reaction of Ti(CH3O)Br3 with CH3OH to form Ti(CH3O)2Br2 and HBr in the gas phase by ωB97M-V//ωB97X-D3(BJ) (remark: this method missed its lab check on activation energies) -> ΔH‡ (298 K, singlet path, vs. separated reactants) 15.3 kJ mol⁻¹